First-principles data

OH-terminated amorphous SiO₂ (4.1 OH nm⁻²), etch step (*O)Si(OH)3 + HF(g) → *OH + SiF(OH)3(g) (HF breaking the last Si-O back bond; once the site has reacted with 2 H2O), at the Si that starts bonded to O at 1.61, O at 1.61, O at 1.63 and O at 1.65 Å, whose 1.63 Å bond breaks, 1.45 nm² cell by HSE06-D3(BJ)//r2SCAN+rVV10 with a CCSD(T) cluster correction (remark: not checked against measurements; one patch of a glass that a learned potential made; one site of one small amorphous model; the surface is metastable, as it has a lower form) → energy of adsorption before reaction (negative = favourable) -0.61 eV, reaction energy from separated reactants to separated products 0.34 eV, energy of reaction from infinitely separated reactants to surface-bound products prior to desorption -0.71 eV, desorption energy of the gas-phase product 1.06 eV
clean 2-layer Ge/Si(001)-2×1, reaction SiH2Cl2(g) → SiHCl2* + H* (dissociative adsorption) at the two atoms of one dimer (bare Ge and bare Ge), 2.36 nm² cell by HSE06-D3(BJ)//r2SCAN+rVV10 (remark: not checked against measurements) → ΔE_ads before reaction (negative if bound) -0.61 eV, energy of reaction, from isolated reactants to product -1.81 eV
fluorine-passivated Si(100)-2×1 surface with one fluorine atom on each dimer atom, etch step (*Si)2(*SiF)Si• + CH3Cl(g) → (*Si)2(*SiF)SiCl + CH3(g) (the dangling bond taking Cl from CH3Cl), 1.18 nm² cell by HSE06-D3(BJ)//r2SCAN+rVV10 with a CCSD(T) cluster correction (remark: not checked against measurements) → energy of adsorption before reaction (negative = favourable) -0.34 eV, reaction energy from separated reactants to separated products -0.46 eV, energy of reaction from infinitely separated reactants to surface-bound products prior to desorption -0.57 eV, desorption energy of the gas-phase product 0.11 eV
OH-terminated α-Al₂O₃(0001) with a bridging-OH coverage of 15.3 per nm², reaction O-AlMeCl* + H2O → O-AlCl(OH)* + CH4 (co-reactant's ligand exchange; following O-H* + AlMe2Cl → O-AlMeCl* + CH4; the grafted Al is bonded to one O and two OH of the surface), 1.37 nm² cell by r2SCAN+rVV10 (remark: not checked against measurements) → ΔE_ads before reaction (negative if bound) -0.68 eV, reaction energy from separated reactants to separated products -1.91 eV, E_rxn with the gaseous product still adsorbed, relative to the separated reactants -2.10 eV, product desorption energy 0.20 eV
otherwise hydrogen-terminated 4H-SiC(0001) surface with steps one bilayer high, reaction SiH2(g) → SiH2* (addition to dangling bonds; the Si atom bridges the two sites) at two neighbouring atoms of a step's edge (bare C and bare C), 2.62 nm² cell by rev-vdW-DF2//r2SCAN+rVV10 (remark: not checked against measurements; a structure isn't fully relaxed; one of the step's bonds has already formed) → ΔE_ads before reaction (negative if bound) -3.71 eV